Calculated properties

tetragonal CuZr4Sc(101) surface (No. 123), 12.3 Å thick by HSE06 => work function 3.26 eV